Relaxed structures from a DFT study of an O vacancy near the interface of amorphous ZrO2 on amorphous SiO2

They can include metastable forms and reference structures, such as a clean host or a free molecule. Learned potentials proposed many of the starting structures, and made any amorphous part.

A periodic cell (O149Si35Zr40, charge +2), relaxed in r2SCAN:
224
Lattice="11 0 0 0 11 0 0 0 24.5741" pbc="T T T"
O 5.175 10.282 0.005
O 6.99 3.565 0.14
Zr 8.008 7.271 0.135
Si 7.994 2.283 0.248
O 1.146 3.267 0.398
Zr 3.185 10.615 0.422
O 0.769 8.548 0.486
Zr 4.321 7.408 0.936
O 7.075 1.136 1.008
Zr 10.704 10.175 1.116
O 1.411 0.288 1.184
O 9.304 2.715 1.164
Zr 10.472 4.653 1.163
O 6.196 7.942 1.29
O 8.646 5.609 1.389
O 9.035 8.621 1.428
Zr 7.208 10.016 1.56
Zr 2.144 2.223 1.858
O 9.132 0.043 2.119
O 3.261 9.16 2.091
O 3.679 0.808 2.209
O 0.398 6.069 2.383
O 4.254 3.313 2.494
O 3.415 6.53 2.531
Zr 5.627 1.865 2.859
O 0.286 9.184 2.94
O 5.784 10.713 3.043
O 0.412 1.692 3.051
O 7.405 2.846 3.129
Zr 9.316 1.804 3.206
Zr 1.712 7.696 3.236
O 1.826 3.686 3.287
Zr 7.815 4.877 3.292
O 9.823 4.002 3.37
O 7.535 9.012 3.353
Zr 9.451 8.364 3.494
Zr 3.797 4.902 3.764
O 5.929 5.292 3.834
Zr 3.617 10.383 3.788
O 8.833 6.508 3.997
O 8.099 0.559 4.449
Zr 0.015 5.4 4.377
O 5.009 1.669 4.748
O 2.037 5.956 4.671
O 0.04 7.486 4.721
O 2.808 8.608 4.656
O 2.076 0.291 4.841
Zr 1.301 2.353 4.856
Zr 6.745 9.872 4.966
O 10.221 1.917 5.341
O 3.207 3.572 5.361
O 4.782 10.007 5.359
O 7.829 4.45 5.539
O 6.149 7.867 5.503
O 9.093 9.205 5.471
O 4.364 5.893 5.742
O 0.648 3.986 5.809
Zr 6.487 5.912 6.041
O 10.025 5.625 6.208
Zr 8.992 0.442 6.252
Zr 4.205 8.163 6.253
Zr 9.867 7.573 6.535
Zr 4.242 2.204 6.565
Zr 9.524 3.658 6.72
Zr 2.537 5.168 6.711
Zr 1.408 10.585 6.814
O 2.099 1.665 6.883
O 7.25 10.668 6.907
O 8.283 2.05 7.198
O 8.003 6.905 7.179
O 0.47 8.559 7.266
O 2.878 9.496 7.356
O 4.748 0.557 7.626
O 10.452 10.947 7.612
O 5.755 2.94 7.668
O 3.246 6.925 7.669
O 1.048 5.839 7.935
O 5.125 8.762 7.977
O 3.268 3.761 8.063
O 5.883 5.758 8.15
O 0.146 3.21 8.216
Zr 6.677 1.085 8.393
O 8.947 4.367 8.561
O 1.71 0.125 8.812
Zr 1.641 7.726 8.754
Zr 1.771 2.196 8.989
Zr 7.85 6.136 9.091
Zr 3.859 10.473 9.136
O 9.846 6.755 9.279
Zr 5.092 4.045 9.42
Zr 10.926 4.864 9.413
Zr 4.915 7.474 9.459
O 8.521 1.139 9.643
O 3.589 1.605 9.731
O 6.017 10.576 9.737
Zr 10.385 10.84 9.673
O 3.184 8.593 9.792
O 6.952 7.708 9.893
O 0.489 9.105 9.927
O 3.921 5.818 10.102
O 6.11 2.297 10.155
O 6.922 4.68 10.264
O 0.277 1.385 10.542
O 1.464 3.779 10.527
O 1.129 6.424 10.475
Zr 8.099 2.963 10.594
O 9.135 9.459 10.67
O 9.887 3.934 11.023
Zr 10.451 7.762 11.072
Zr 7.108 9.482 11.072
O 4.082 3.756 11.304
O 5.123 8.455 11.403
O 3.826 10.698 11.442
Zr 2.682 5.249 11.608
Zr 4.252 1.782 11.709
O 8.872 6.74 11.896
Zr 0.241 2.801 12.087
Si 4.175 9.39 12.345
O 7.404 10.933 12.327
O 2.362 1.973 12.536
O 8.188 2.387 12.473
O 0.45 7.562 12.746
O 5.673 1.77 13.053
O 7.235 8.269 13.085
O 2.934 8.716 13.133
Si 7.212 1.278 13.189
O 3.444 6.025 13.25
O 0.946 4.348 13.291
Si 8.335 7.072 13.373
O 5.197 9.835 13.557
O 0.207 1.74 13.77
Si 1.778 1.405 13.975
O 2.008 10.849 14.098
O 7.667 5.849 14.184
Si 0.054 7.531 14.307
O 9.448 7.77 14.332
Si 6.168 8.754 14.27
Si 2.3 9.34 14.509
O 9.599 4.2 14.551
Si 4.326 6.138 14.602
O 5.371 7.395 14.578
O 7.592 0.998 14.728
Si 0.185 4.585 14.755
O 5.025 4.68 14.767
O 0.919 8.686 15.01
O 2.625 2.154 15.102
O 0.393 6.152 15.051
Si 8.298 4.839 15.303
O 7.073 9.459 15.4
O 3.347 9.272 15.73
O 7.162 3.813 15.851
Si 7.7 10.901 15.897
O 3.537 6.381 16.01
O 0.613 3.814 16.098
Si 5.551 3.903 16.099
O 4.894 2.436 16.313
O 9.232 10.878 16.425
Si 3.361 1.976 16.537
O 8.837 5.668 16.581
O 3.163 0.48 17.072
O 0.337 1.353 17.082
O 6.824 0.31 17.189
Si 3.395 9.905 17.219
Si 0.9 2.87 17.38
O 5.04 4.749 17.4
Si 4.307 6.206 17.44
O 2.509 2.884 17.573
O 5.546 7.228 17.641
Si 10.031 0.565 17.66
O 4.836 9.737 17.861
Si 8.915 5.68 18.191
O 2.407 9.094 18.208
Si 6.224 10.349 18.327
O 9.182 1.678 18.507
O 3.257 6.549 18.62
O 7.14 9.046 18.649
O 10.29 6.385 18.651
O 10.357 10.415 18.749
O 0.199 3.35 18.76
O 8.736 4.204 18.805
O 7.75 6.524 18.852
Si 6.551 7.548 18.867
Si 9.694 3.013 19.281
Si 2.62 7.898 19.292
O 6.034 0.188 19.678
O 1.216 7.524 19.921
Si 10.684 7.112 20.034
O 5.88 7.33 20.325
Si 9.895 10.065 20.262
O 9.843 8.458 20.387
O 3.549 8.414 20.538
O 8.461 10.676 20.698
Si 7.037 0.411 20.908
O 9.64 2.854 20.909
O 7.207 1.998 21.077
O 0.012 10.734 21.248
O 10.455 6.071 21.274
Si 4.677 7.586 21.358
Si 8.35 2.787 21.891
O 3.974 6.223 21.897
O 6.302 10.866 22.239
O 7.799 4.254 22.294
O 5.312 8.437 22.614
Si 0.474 0.192 22.709
O 1.073 1.713 22.716
Si 10.631 6.522 22.817
O 1.035 7.408 22.755
O 2.609 4 22.862
O 5.189 4.117 22.887
Si 3.871 5.05 23.02
O 1.749 10.152 23.155
O 8.565 1.996 23.317
O 9.386 7.405 23.325
Si 6.05 9.711 23.299
Si 6.656 4.517 23.421
Si 1.985 2.712 23.617
Si 1.608 8.549 23.7
O 10.383 10.893 23.845
O 10.742 5.322 23.915
O 6.685 6.056 23.86
O 7.424 9.309 24.084
O 3.163 8.513 24.179
O 3.073 1.763 24.415
O 3.848 5.79 24.465

A periodic cell (O149Si35Zr40, charge +1, net moment 1 μB), relaxed in r2SCAN:
224
Lattice="11 0 0 0 11 0 0 0 24.5741" pbc="T T T"
O 6.989 3.579 0.113
Zr 8.011 7.272 0.139
Si 7.985 2.289 0.23
O 1.151 3.268 0.436
Zr 3.192 10.624 0.421
O 0.759 8.566 0.468
Zr 4.311 7.435 0.948
O 7.057 1.153 0.989
O 9.3 2.715 1.131
Zr 10.709 10.188 1.133
O 1.421 0.293 1.192
Zr 10.473 4.658 1.177
O 6.199 7.935 1.28
O 8.636 5.616 1.376
O 9.045 8.618 1.427
Zr 7.226 10.026 1.566
Zr 2.155 2.213 1.901
O 9.107 0.051 2.079
O 3.276 9.162 2.068
O 3.72 0.8 2.174
O 0.404 6.076 2.378
O 4.203 3.3 2.491
O 3.413 6.536 2.53
Zr 5.63 1.876 2.83
O 0.29 9.183 2.938
O 5.822 10.736 3.034
O 0.376 1.644 3.07
O 7.406 2.86 3.106
Zr 9.299 1.82 3.191
O 1.771 3.667 3.311
O 9.826 4.026 3.312
Zr 7.806 4.892 3.292
Zr 1.722 7.702 3.251
O 7.543 9.005 3.349
Zr 9.459 8.354 3.499
Zr 3.788 4.899 3.772
O 5.908 5.282 3.813
Zr 3.694 10.393 3.783
O 8.838 6.503 3.984
O 8.165 0.534 4.437
Zr 0.035 5.382 4.375
O 2.836 8.633 4.638
O 5.084 1.692 4.732
O 2.049 5.971 4.657
O 0.048 7.476 4.728
O 2.305 0.428 4.82
Zr 1.221 2.307 4.888
Zr 6.813 9.858 5.005
O 10.1 2.119 5.311
O 3.227 3.576 5.362
O 4.845 9.994 5.362
O 7.809 4.451 5.531
O 6.165 7.845 5.525
O 9.043 9.145 5.48
O 4.353 5.9 5.742
O 0.704 4.019 5.833
Zr 6.468 5.905 6.061
Zr 9.131 0.444 6.218
O 10.008 5.612 6.184
Zr 4.195 8.17 6.25
Zr 4.23 2.171 6.516
Zr 9.855 7.557 6.544
Zr 9.486 3.672 6.731
Zr 2.528 5.154 6.717
Zr 1.348 10.639 6.839
O 2.04 1.685 6.913
O 7.341 10.664 6.906
O 8.32 2.03 7.225
O 8.002 6.873 7.203
O 0.405 8.598 7.294
O 2.839 9.458 7.321
O 4.764 0.537 7.593
O 5.735 2.925 7.629
O 3.256 6.916 7.686
O 10.426 0.001 7.767
O 1.021 5.883 7.912
O 5.115 8.779 7.976
O 3.25 3.771 8.076
O 0.147 3.234 8.234
O 5.873 5.748 8.159
Zr 6.712 1.072 8.347
O 8.928 4.359 8.61
Zr 1.638 7.767 8.719
O 1.76 0.121 8.844
Zr 1.767 2.192 9.004
Zr 7.84 6.13 9.122
Zr 3.854 10.469 9.092
O 9.837 6.754 9.295
Zr 5.078 4.021 9.399
Zr 10.933 4.878 9.413
Zr 4.902 7.474 9.446
O 8.516 1.138 9.695
O 3.614 1.637 9.71
O 6.033 10.584 9.722
O 3.183 8.603 9.787
Zr 10.35 10.851 9.76
O 6.935 7.718 9.889
O 0.483 9.11 9.967
O 6.12 2.304 10.132
O 3.928 5.819 10.108
O 6.896 4.686 10.283
O 1.146 6.433 10.453
O 0.293 1.407 10.571
Zr 8.096 2.979 10.585
O 1.466 3.798 10.551
O 9.12 9.428 10.721
O 9.89 3.955 11.042
Zr 10.459 7.743 11.071
Zr 7.091 9.491 11.058
O 4.082 3.76 11.306
O 5.115 8.455 11.4
O 3.83 10.709 11.43
Zr 2.691 5.269 11.593
Zr 4.263 1.787 11.688
O 8.855 6.716 11.879
Zr 0.24 2.828 12.096
Si 4.164 9.396 12.327
O 7.396 10.921 12.348
O 2.378 1.981 12.539
O 8.191 2.388 12.472
O 0.46 7.459 12.748
O 5.676 1.776 13.048
O 7.219 8.251 13.077
O 2.909 8.725 13.102
Si 7.214 1.282 13.184
O 0.938 4.347 13.34
O 3.444 6.029 13.261
Si 8.321 7.056 13.351
O 5.175 9.823 13.559
O 0.212 1.734 13.768
Si 1.784 1.412 13.966
O 2.024 10.858 14.108
O 7.663 5.835 14.177
Si 0.045 7.502 14.299
O 9.44 7.758 14.303
Si 6.161 8.748 14.259
Si 2.283 9.336 14.484
O 9.595 4.194 14.608
Si 4.326 6.134 14.607
O 5.372 7.391 14.597
O 7.588 1.01 14.732
Si 0.183 4.584 14.794
O 5.025 4.676 14.778
O 0.892 8.693 14.967
O 2.615 2.16 15.111
O 0.371 6.153 15.105
Si 8.286 4.851 15.32
O 7.072 9.461 15.383
O 3.319 9.235 15.713
O 7.159 3.818 15.875
Si 7.702 10.899 15.884
O 3.542 6.37 16.023
O 0.62 3.816 16.138
Si 5.547 3.892 16.105
O 4.9 2.418 16.305
O 9.236 10.868 16.413
Si 3.368 1.958 16.53
O 8.791 5.715 16.592
O 3.184 0.455 17.05
O 0.347 1.335 17.083
O 6.837 0.289 17.192
Si 3.4 9.878 17.194
Si 0.915 2.847 17.396
O 5.019 4.716 17.413
Si 4.313 6.187 17.448
O 2.524 2.849 17.59
O 5.576 7.179 17.648
Si 10.034 0.552 17.651
O 4.852 9.693 17.809
Si 8.917 5.686 18.198
O 2.416 9.09 18.206
Si 6.226 10.314 18.312
O 9.184 1.668 18.491
O 3.271 6.55 18.629
O 7.144 9.016 18.645
O 10.294 6.392 18.651
O 10.358 10.407 18.746
O 0.22 3.312 18.785
O 8.764 4.192 18.769
O 7.763 6.5 18.918
Si 6.558 7.52 18.885
Si 9.701 2.997 19.274
Si 2.627 7.899 19.294
O 6.012 0.144 19.666
O 1.223 7.52 19.915
Si 10.689 7.112 20.039
O 5.864 7.318 20.331
Si 9.896 10.07 20.263
O 9.857 8.463 20.394
O 3.55 8.423 20.539
O 8.448 10.665 20.674
Si 7.021 0.393 20.89
O 9.623 2.84 20.896
O 7.19 1.983 21.036
O 10.46 6.071 21.274
O 10.993 10.765 21.251
Si 4.668 7.588 21.369
Si 8.323 2.773 21.867
O 3.949 6.232 21.903
O 6.299 10.862 22.23
O 7.772 4.243 22.252
O 5.317 8.439 22.611
Si 0.466 0.209 22.719
O 1.063 1.733 22.733
O 1.032 7.42 22.744
Si 10.634 6.525 22.822
O 2.596 4.014 22.887
O 5.176 4.132 22.878
Si 3.859 5.062 23.035
O 1.742 10.166 23.137
O 8.534 1.985 23.29
O 9.386 7.407 23.318
Si 6.056 9.711 23.301
Si 6.651 4.528 23.396
Si 1.978 2.722 23.648
Si 1.603 8.565 23.688
O 6.702 6.068 23.816
O 10.752 5.325 23.914
O 10.382 10.906 23.855
O 7.431 9.315 24.079
O 3.159 8.522 24.159
O 3.075 1.773 24.422
O 3.857 5.806 24.474
O 5.176 10.283 24.568

A periodic cell (O149Si35Zr40, charge +2), relaxed in HSE06:
224
Lattice="11 0 0 0 11 0 0 0 24.5741" pbc="T T T"
O 6.982 3.559 0.15
Zr 7.986 7.272 0.142
Si 7.984 2.284 0.267
O 1.076 3.246 0.386
O 0.696 8.508 0.43
Zr 3.19 10.607 0.431
Zr 4.305 7.421 0.962
O 7.071 1.146 1.052
Zr 10.65 10.099 1.085
O 1.382 0.174 1.219
O 9.282 2.723 1.187
Zr 10.444 4.684 1.172
O 6.175 7.949 1.29
O 8.635 5.622 1.418
O 9.005 8.613 1.441
Zr 7.198 10.007 1.59
Zr 1.975 2.09 1.816
O 9.129 0.027 2.123
O 3.293 9.2 2.102
O 3.656 0.885 2.219
O 0.427 6.017 2.402
O 4.607 3.504 2.582
O 3.441 6.551 2.569
Zr 5.658 1.89 2.875
O 0.276 9.119 2.901
O 5.779 10.697 3.038
O 0.365 1.676 3.06
Zr 9.294 1.79 3.208
O 7.434 2.856 3.198
O 2.039 3.491 3.275
Zr 7.841 4.874 3.337
Zr 1.734 7.684 3.294
O 9.849 4.008 3.372
O 7.544 9.01 3.37
Zr 9.46 8.367 3.513
Zr 3.886 4.925 3.798
Zr 3.642 10.425 3.791
O 6.022 5.419 3.943
O 8.907 6.499 4.001
Zr 10.991 5.427 4.395
O 8.101 0.55 4.454
O 4.942 1.623 4.735
O 2.03 5.933 4.661
O 0.064 7.507 4.734
O 2.833 8.625 4.657
O 2.057 0.274 4.839
Zr 1.329 2.341 4.846
Zr 6.756 9.88 4.974
O 10.227 1.909 5.332
O 4.8 10.006 5.348
O 3.273 3.633 5.405
O 9.117 9.202 5.468
O 7.887 4.488 5.556
O 6.175 7.903 5.552
O 0.649 3.975 5.751
O 4.379 5.95 5.752
Zr 6.517 5.956 6.042
O 10.081 5.652 6.246
Zr 9.006 0.464 6.252
Zr 4.222 8.193 6.261
Zr 9.898 7.591 6.542
Zr 4.254 2.209 6.561
Zr 9.549 3.669 6.718
Zr 2.574 5.19 6.715
Zr 1.42 10.585 6.814
O 2.123 1.673 6.859
O 7.269 10.693 6.894
O 8.312 2.065 7.193
O 8.043 6.919 7.186
O 0.504 8.546 7.278
O 2.909 9.533 7.34
O 4.772 0.576 7.637
O 5.769 2.945 7.646
O 10.452 10.925 7.6
O 3.252 6.952 7.661
O 1.098 5.826 7.966
O 5.133 8.775 7.988
O 3.288 3.762 8.069
O 5.911 5.773 8.146
O 0.177 3.228 8.199
Zr 6.693 1.095 8.388
O 8.988 4.394 8.54
O 1.705 0.138 8.781
Zr 1.663 7.716 8.774
Zr 1.787 2.205 8.966
Zr 7.873 6.135 9.079
Zr 3.878 10.477 9.121
O 9.862 6.74 9.307
Zr 5.133 4.053 9.39
Zr 10.94 4.866 9.409
Zr 4.943 7.49 9.453
O 8.531 1.148 9.637
O 3.576 1.574 9.725
O 6.039 10.582 9.723
Zr 10.416 10.838 9.656
O 3.204 8.599 9.774
O 6.97 7.699 9.892
O 0.501 9.104 9.92
O 6.122 2.305 10.115
O 3.96 5.831 10.087
O 6.958 4.668 10.232
O 0.302 1.387 10.507
O 1.484 3.785 10.516
O 1.146 6.428 10.485
Zr 8.105 2.944 10.602
O 9.153 9.469 10.647
O 9.905 3.886 10.996
Zr 7.128 9.487 11.048
Zr 10.457 7.776 11.07
O 4.101 3.746 11.246
O 5.144 8.474 11.382
O 3.839 10.697 11.43
Zr 2.726 5.248 11.556
Zr 4.241 1.779 11.684
O 8.902 6.752 11.914
Zr 0.281 2.799 12.06
Si 4.191 9.394 12.334
O 7.41 10.918 12.311
O 2.382 1.984 12.541
O 8.143 2.383 12.466
O 0.433 7.618 12.743
O 5.652 1.734 13.02
O 7.243 8.268 13.071
O 2.96 8.709 13.13
Si 7.19 1.256 13.175
O 3.447 6.002 13.215
O 0.903 4.321 13.299
Si 8.347 7.082 13.381
O 5.206 9.831 13.548
O 0.203 1.705 13.708
Si 1.766 1.385 13.956
O 2 10.83 14.046
O 7.675 5.863 14.189
Si 0.051 7.544 14.304
O 9.447 7.788 14.345
Si 6.171 8.742 14.252
O 5.367 7.386 14.544
Si 2.309 9.336 14.496
O 9.569 4.19 14.581
Si 4.319 6.133 14.573
O 7.565 0.976 14.713
Si 0.153 4.58 14.754
O 5.006 4.675 14.751
O 0.37 6.149 15.021
O 0.941 8.673 15.014
O 2.575 2.115 15.118
Si 8.273 4.845 15.316
O 7.07 9.44 15.389
O 3.34 9.308 15.729
O 7.129 3.824 15.85
Si 7.681 10.886 15.886
O 3.534 6.393 15.979
O 0.593 3.827 16.102
Si 5.519 3.903 16.088
O 4.85 2.443 16.301
O 9.207 10.883 16.427
Si 3.325 1.972 16.547
O 8.802 5.666 16.599
O 3.143 0.487 17.111
O 0.302 1.367 17.078
O 6.795 0.286 17.17
Si 3.373 9.911 17.229
Si 0.868 2.879 17.38
O 5.003 4.75 17.382
Si 4.282 6.208 17.417
O 2.475 2.887 17.576
O 5.52 7.22 17.646
Si 10.006 0.574 17.659
O 4.809 9.733 17.876
Si 8.88 5.674 18.206
O 2.387 9.088 18.206
Si 6.203 10.34 18.323
O 9.156 1.68 18.507
O 3.224 6.545 18.588
O 10.251 6.377 18.668
O 7.108 9.035 18.652
O 10.348 10.431 18.748
O 0.167 3.349 18.762
O 8.705 4.199 18.816
O 7.714 6.514 18.864
Si 6.52 7.54 18.872
Si 9.665 3.01 19.286
Si 2.596 7.884 19.279
O 6.035 0.195 19.664
O 1.195 7.501 19.902
Si 10.662 7.108 20.039
O 5.855 7.328 20.331
Si 9.892 10.069 20.256
O 9.84 8.465 20.378
O 3.52 8.384 20.533
O 8.458 10.676 20.688
Si 7.03 0.394 20.901
O 9.608 2.844 20.912
O 7.185 1.977 21.104
O 10.428 6.087 21.291
O 0.005 10.725 21.252
Si 4.652 7.572 21.361
Si 8.328 2.771 21.905
O 3.96 6.207 21.904
O 6.298 10.821 22.216
O 7.772 4.235 22.3
O 5.278 8.423 22.622
Si 0.475 0.193 22.705
O 1.059 1.72 22.689
O 1.026 7.421 22.727
Si 10.616 6.547 22.829
O 2.601 4.002 22.903
O 5.172 4.119 22.92
Si 3.86 5.056 23.046
O 1.749 10.157 23.159
O 8.549 1.992 23.336
O 9.366 7.417 23.343
Si 6.031 9.694 23.297
Si 6.645 4.507 23.435
Si 1.942 2.714 23.619
Si 1.589 8.552 23.688
O 10.395 10.905 23.85
O 10.732 5.36 23.938
O 6.698 6.044 23.869
O 7.394 9.303 24.105
O 3.125 8.523 24.223
O 2.987 1.728 24.431
O 3.846 5.822 24.475
O 5.147 10.296 24.549

A periodic cell (O149Si35Zr40, charge +2), relaxed in HSE06:
224
Lattice="11 0 0 0 11 0 0 0 24.5741" pbc="T T T"
O 7.002 3.625 0.154
Zr 8.041 7.308 0.172
Si 8.019 2.36 0.258
Zr 3.299 10.763 0.264
O 0.77 8.692 0.528
O 1.202 3.287 0.555
Zr 4.337 7.548 0.943
O 7.106 1.213 1.029
O 9.315 2.806 1.172
Zr 10.6 4.658 1.2
O 1.613 0.301 1.314
O 6.232 8.002 1.285
Zr 10.822 10.341 1.261
O 9.034 8.7 1.439
O 8.725 5.752 1.531
Zr 7.265 10.055 1.517
O 4.024 0.864 1.891
Zr 2.332 2.184 2.018
O 3.333 9.214 2.026
O 9.116 0.099 2.103
O 0.537 6.022 2.366
O 4.242 3.34 2.563
O 3.482 6.662 2.567
Zr 5.712 1.945 2.802
O 0.253 1.681 3.032
O 0.252 9.22 3
O 5.838 10.761 3.019
O 7.432 2.982 3.101
Zr 9.263 1.856 3.18
Zr 7.916 4.987 3.312
Zr 1.733 7.78 3.265
O 7.542 9.103 3.345
O 1.753 3.717 3.362
O 9.859 4.09 3.425
Zr 9.393 8.364 3.462
Zr 3.742 10.493 3.556
Zr 3.921 5.017 3.786
O 5.982 5.36 3.822
O 2.567 1.071 3.925
O 8.478 6.686 4.311
O 8.104 0.607 4.445
Zr 0.307 5.272 4.363
O 10.998 7.337 4.555
O 5.271 1.68 4.728
O 2.196 6.068 4.703
O 2.64 8.893 4.652
Zr 1.196 2.293 4.824
Zr 6.677 9.985 4.911
O 4.706 10.086 5.275
O 10.159 1.989 5.398
O 3.54 3.704 5.388
O 9.252 9.252 5.399
O 6.14 8.032 5.509
O 7.799 4.427 5.594
O 4.464 6.076 5.72
O 1.001 3.994 5.845
Zr 6.554 6.074 5.903
O 10.141 5.5 6.102
Zr 8.971 0.41 6.238
Zr 4.169 8.246 6.228
Zr 4.285 2.096 6.408
Zr 9.857 7.462 6.356
O 2.063 1.301 6.514
Zr 9.345 3.635 6.671
Zr 2.661 5.119 6.725
O 7.231 10.646 6.844
Zr 1.263 10.403 6.989
O 8.234 1.982 7.23
O 8.071 6.888 7.162
O 0.462 8.361 7.205
O 2.845 9.461 7.434
O 4.724 0.511 7.646
O 5.706 2.85 7.631
O 3.24 6.927 7.63
O 10.323 10.792 7.664
O 3.195 3.56 8.031
O 1.138 5.699 8.005
O 5.107 8.72 7.954
O 5.905 5.729 8.105
O 0.148 3.092 8.191
Zr 6.633 1.024 8.377
O 8.948 4.318 8.52
O 1.586 0.111 8.8
Zr 1.64 7.594 8.778
Zr 1.753 2.175 8.983
Zr 7.833 6.066 9.045
Zr 3.875 10.403 9.155
Zr 5.131 3.974 9.349
Zr 10.907 4.766 9.378
O 9.821 6.593 9.369
Zr 4.912 7.407 9.41
O 8.5 1.056 9.662
O 5.994 10.488 9.722
Zr 10.314 10.781 9.718
O 3.522 1.444 9.752
O 3.183 8.503 9.787
O 0.429 9.004 9.832
O 6.941 7.621 9.885
O 3.921 5.735 10.019
O 6.097 2.228 10.095
O 6.93 4.59 10.206
O 1.457 3.679 10.492
O 1.129 6.339 10.517
O 0.244 1.295 10.584
Zr 8.082 2.868 10.597
O 9.114 9.379 10.703
O 9.876 3.804 10.983
Zr 10.434 7.698 11.071
Zr 7.083 9.397 11.075
O 4.08 3.662 11.201
O 5.123 8.381 11.395
O 3.822 10.611 11.448
Zr 2.706 5.16 11.54
Zr 4.207 1.704 11.686
O 8.923 6.696 12.002
Zr 0.241 2.725 12.073
O 7.372 10.873 12.285
Si 4.183 9.313 12.352
O 2.358 1.931 12.539
O 8.117 2.329 12.465
O 0.413 7.73 12.745
O 5.625 1.682 13.022
O 7.251 8.24 13.108
Si 7.162 1.199 13.168
O 0.928 4.294 13.236
O 3.47 5.941 13.165
O 2.964 8.655 13.184
Si 8.369 7.075 13.452
O 5.211 9.783 13.544
O 0.203 1.686 13.757
Si 1.77 1.364 13.979
O 2.018 10.81 14.085
O 7.69 5.881 14.29
Si 0.06 7.572 14.307
Si 6.164 8.705 14.278
O 9.459 7.808 14.407
O 9.58 4.166 14.497
Si 4.312 6.091 14.543
O 5.353 7.349 14.542
Si 2.33 9.317 14.54
O 7.564 0.917 14.698
Si 0.165 4.569 14.687
O 5.023 4.648 14.745
O 0.391 6.137 14.93
O 2.602 2.133 15.1
O 0.968 8.652 15.071
Si 8.325 4.8 15.331
O 7.048 9.406 15.427
O 3.377 9.308 15.763
O 7.15 3.819 15.884
O 3.485 6.351 15.925
Si 7.658 10.862 15.906
O 0.598 3.829 16.044
Si 5.534 3.917 16.105
O 4.845 2.468 16.35
O 9.171 10.877 16.488
Si 3.312 1.998 16.55
O 8.991 5.526 16.605
O 3.082 0.51 17.092
O 0.262 1.401 17.076
O 6.741 0.301 17.154
Si 0.84 2.913 17.35
Si 3.341 9.942 17.252
O 5.022 4.811 17.369
Si 4.224 6.232 17.376
O 2.446 2.916 17.563
O 5.39 7.327 17.607
Si 9.977 0.614 17.69
O 4.741 9.826 17.976
Si 8.897 5.698 18.201
O 2.34 9.097 18.194
Si 6.164 10.402 18.349
O 9.123 1.744 18.506
O 3.145 6.536 18.539
O 7.646 6.567 18.594
O 0.126 3.421 18.713
O 10.207 6.46 18.735
O 7.046 9.08 18.669
Si 6.459 7.574 18.796
O 10.356 10.514 18.813
O 8.673 4.278 18.924
Si 9.648 3.065 19.294
Si 2.584 7.892 19.26
O 6.04 0.293 19.668
O 1.205 7.543 19.948
Si 10.669 7.17 20.098
O 5.872 7.254 20.272
Si 9.891 10.145 20.319
O 3.572 8.387 20.466
O 9.871 8.539 20.453
O 8.433 10.719 20.7
Si 7.024 0.464 20.913
O 9.628 2.876 20.918
O 7.189 2.042 21.122
O 10.478 6.131 21.34
Si 4.686 7.57 21.311
O 10.941 10.849 21.347
Si 8.343 2.835 21.906
O 3.961 6.244 21.896
O 6.29 10.874 22.221
O 7.778 4.295 22.298
O 5.35 8.435 22.542
Si 0.448 0.317 22.788
O 1.028 1.845 22.787
O 1.044 7.494 22.826
Si 10.674 6.569 22.881
O 2.578 4.108 22.97
O 5.171 4.188 22.951
Si 3.86 5.133 23.076
O 1.735 10.268 23.166
O 8.578 2.058 23.332
Si 6.104 9.681 23.251
Si 6.656 4.572 23.438
O 9.42 7.422 23.388
Si 1.958 2.81 23.71
Si 1.6 8.667 23.741
O 6.739 6.099 23.888
O 10.441 0.036 23.996
O 10.794 5.356 23.968
O 7.478 9.305 24.039
O 3.171 8.63 24.144
O 3.083 1.829 24.379
O 3.872 5.924 24.488
O 5.254 10.242 24.546
